DFT results

According to DFT-r2SCAN, CH₈N₃O₃P (P2₁, no. 4) has a bandgap (r2SCAN, SOC not included) of 6.23 eV.
According to DFT-r2SCAN, CaAg₆F₈ (calcium silver fluoride) (R3̄, no. 148) has a bandgap (r2SCAN, SOC not included) of 1.16 eV.